Mn₂InB₂ [#65] was studied in r²SCAN (remark: doubtful: it includes the strain energy of another functional's geometry), where its enthalpy of formation equals -0.03 eV/atom.
KBiSn₂O₆ [#123] was studied in GGA-PBEsol, where its enthalpy of formation equals -1.58 eV/atom.